Calculated properties

B2 NiTi by RPBE -> DOS within ~0.2 eV of EF 1.374 states/eV per atom, mean Fermi velocity ⟨vF⟩ 3.447 10⁵ m/s